First-principles data

With DFT-PBEsol, we obtain for PbB<sub>2</sub>SiO<sub>6</sub> [R-3] a theoretical band gap of 4.44 eV. With DFT-PBEsol, we obtain for Sr<sub>6</sub>N<sub>2</sub>PSb [P4/mmm] (fixed Ca<sub>6</sub>N<sub>2</sub>PSb cell) a mean nearest-neighbour distance of 2.560 Å and a mean distance d<sub>avg</sub> of the 2 nearest atoms from the Sr site of 2.371 Å.